At the MACE-MPA-0 (machine-learned potential) level, MnIr2Al4 (R-3m) shows a lowest Γ-point phonon frequency excluding acoustic modes (imaginary reported as negative) of 78.93 cm-1.

According to PBEsol, Au5Cu3 (P4/mmm) has a lowest Γ-point phonon frequency excluding acoustic modes (imaginary reported as negative) of 37.66 cm-1.